Calculated properties

[SevenNet-l3i5 (machine-learned potential)] SrCa3Au4As4 (space group C2/m, No. 12): bulk elastic modulus = 54 GPa